Within OFR2, the (001) surface of Sc2YTe4 [C2/m] (19.2 Å film) (remark: doubtful: it includes the strain energy of another functional's geometry) is found to have a specific surface energy of 0.93 J/m2.
Within MS1, TiTa3Nb2Ge3 [R3] (remark: doubtful: the cell and its end members may not have kept one structure) is found to have an energy relative to the composition-weighted average of TiNb5Ge3 and TiTa5Ge3 in their R3 forms of 4.266 meV/atom.
BiSb7O14 [P1] was studied in HSE, where its calculated band gap Eg equals 3.62 eV.
Within HSE06+D3(BJ), an isolated sheet of Ti2Hf2Se5Te3 [Pm] (1 layer) is found to have a density of states within about 0.2 eV of the Fermi energy of 0.175 states/eV per atom.
A neutral Hf-on-Ti antisite in a sheet of Hf2TiSe6 (36-atom cell) was studied in r²SCAN, where its thickness excluding van der Waals radii equals 3.145 Å, its average outward relaxation of the first-neighbor shell around the defect equals 0.080 Å and its maximum displacement of a host atom from its unrelaxed position equals 0.081 Å.
A neutral In vacancy in In3RuBa [Pm-3m] (40-atom cell) was studied in r²SCAN, where its density of states within about 0.4 eV of the Fermi energy equals 0.561 states/eV per atom.
A neutral Cd vacancy in Hg3CdS2Te2 [R3m] (32-atom cell, from the pure elements) was studied in HSE (remark: doubtful: it includes the strain energy of another functional's geometry), where its ΔEf equals 2.57 eV.
CdK2GeSe4 [I-42m] was studied in GGA-PBEsol, where its mean atomic volume equals 26.7 Å³/atom.
In5NP2As2 [Cm] was studied in SevenNet-l3i5 (machine-learned potential) (remark: without LO-TO splitting), where its top zone-centre optical mode equals 400 cm⁻¹.
Within r²SCAN+D3(BJ)-ATM, Ca substituting for Mg in akimotoite (MgSiO3) [R-3] (1 in 8) is found to have a ΔE_sub of 0.36 eV.
Within HSE03, a film, in (101) orientation, of ZnPtTi4 (about 9 Å thick, with Hf for the outermost Ti) is found to have a vacuum work function of 3.10 eV.
Within GAM, ordered Sr4.5Ca0.5Si3 [C2/m] is found to have a density of states within about 0.4 eV of the Fermi energy of 0.682 states/eV per atom.
Within r²SCAN+D4, a neutral H interstitial in Cu5Mg [R32] (24-atom cell) is found to have a density of states within about 0.4 eV of the Fermi energy of 0.269 states/eV per atom.
Within GGA-PBEsol, the (100) surface of Ag3PtMg2O6 [C2/m] (7.6 Å film) is found to have a vacuum work function of 5.53 eV.
Within GGA-PBEsol, a neutral Si vacancy (site 1 of 2) in Mo2TiSi2C5 [R3m] (40-atom cell) is found to have a density of states within about 0.4 eV of the Fermi energy of 0.383 states/eV per atom.
Within PET-OMat-S (machine-learned potential), the (001) surface of Cu3YP2 [C2/m] (12.7 Å film) is found to have a specific surface energy of 0.86 J/m2.
The (110) surface of W3Cr2 [P4/mmm] (4.3 Å film) was studied in HSE, where its calculated band gap Eg equals 0.00 eV.
Measurements on BaTiO3 (phase not stated) find an electron affinity of 3.82 eV (conduction band minimum relative to vacuum). The (010) surface of BTO (BaTiO3) [C2/c] (10.8 Å film) was studied in HISS+SOC, where its electron affinity (EA) equals 1.36 eV.
Within r²SCAN+SOC, Zn substituting for In in AlIn2BSb4 [Pmm2] (1 in 8) is found to have a calculated highest occupied to lowest unoccupied eigenvalue gap of 0.000 eV.
The (010) surface of PtNbGe [P2_1/m] (5.8 Å film) was studied in HSE, where its density of states within about 0.2 eV of the Fermi energy equals 0.572 states/eV per atom.
Ti5C4N [Immm] was studied in GGA-PBEsol, where its mean atomic volume equals 9.8 Å³/atom.
Within SOGGA, CsClF [I4/mmm] (remark: doubtful: it includes the strain energy of another functional's geometry) is found to have a heat of formation of -1.85 eV/atom.
Within HSEsol+SOC, the (110) surface of MoV2Ti [F-43m] (4.3 Å film) is found to have a vacuum work function of 4.50 eV.
As substituting for Te (site 1 of 2) in ordered HfSe1.5Te0.5 [P3m1] (1 in 8) was studied in MACE-MPA-0 (machine-learned potential) (remark: doubtful: it includes the strain energy of another functional's geometry), where its ΔE_sub equals 0.98 eV.